Simulation summary

r2SCAN meta-GGA run on ZnSc6S4 in Cmcm finished: middle principal plasma frequency normalised by the highest = 0.91, solar absorptance of a flat surface = 45 %, daylight transmittance at a film thickness of 10 nm = 47 %, plasmonic quality factor −ε_1/ε_2 at 633 nm = 0.56, reflectance R at λ = 633 nm = 58 %, polarised reflectance contrast ΔR at 633 nm = 10 points
r2SCAN meta-GGA run on Hf7C5Cl4 in P3m1 finished: middle principal plasma frequency normalised by the highest = 1, solar absorptance of a flat surface = 59 %, daylight transmittance at a film thickness of 200 nm = 0.00 %, plasmonic quality factor −ε_1/ε_2 at 555 nm = 0.00, reflectance R at λ = 555 nm = 31 %, polarised reflectance contrast ΔR at 555 nm = 1 points